| crystal | case | functional | remark | result |
|---|---|---|---|---|
| a-In–Ga–Zn–O with cation ratio In:Ga:Zn = 2:3:1 | Ga atom (neighbours O at 1.88, 1.95, 1.97 and 2.03 Å; H at 1.58 Å; nearest metal Ga at 2.99 Å; 1.58 Å from the defect) at an O vacancy holding two H (charge 0; as two H on metals; the missing O was bonded to 1 In, 2 Ga and 1 Zn; nearest metals Ga at 2.0 Å, Ga at 2.2 Å, In at 2.3 Å, Zn at 2.8 Å and Ga at 3.4 Å) | HSE06 ΔSCF on r2SCAN geometries | not checked against measurements; a learned potential made the glass | Ga 2p core-level binding energy shift relative to the Ga average in the defect-free film -0.33 eV |
| ZB GaAs | substitutional iridium on the gallium site (Ir_Ga), charge +2, atom: Ga with 4 As at 2.44 to 2.52 Å, 4.0 Å from the defect | HSE06 ΔSCF on r2SCAN geometries | such values missed their lab check, which had only other elements; one k-point can split like atoms by about 0.3 eV | Ga 2p XPS chemical shift relative to the defect-free host 0.40 eV |
| In-Ga-O in the amorphous phase (In:Ga at. ratio 1:5) | Ga atom (neighbours O at 1.88, 1.91, 1.95, 1.98 and 2.03 Å; nearest metal In at 3.05 Å; 2.95 Å from the defect) at interstitial H (charge +1; as a hydroxyl; nearest metals Ga at 2.4 Å, Ga at 2.5 Å, Ga at 2.9 Å, In at 3.0 Å and Ga at 3.1 Å) | LAK ΔSCF on r2SCAN geometries | not checked against measurements; a learned potential made the glass; includes a lasting rearrangement of the glass; without the cell's charged background, about 0.2 eV higher per unit of positive charge | Ga 2p core-level binding energy shift relative to the Ga average in the defect-free film -0.29 eV |
| amorphous Ga2O3 | Ga atom (with a share of the trapped electrons; neighbours O at 1.89, 1.90 and 1.90 Å; nearest metal Ga at 2.44 Å; 3.6 Å from the defect) at interstitial H (charge -1; as a hydroxyl; nearest metals Ga at 2.4 Å, Ga at 2.5 Å, Ga at 2.6 Å, Ga at 2.6 Å and Ga at 2.9 Å) | HSE06 ΔSCF on r2SCAN geometries | not checked against measurements; a learned potential made the glass; metals trap two of the electrons; includes a lasting rearrangement of the glass; without the cell's charged background, about 0.2 eV higher per unit of positive charge | Ga 2p core-level binding energy shift relative to the Ga average in the defect-free film -0.08 eV |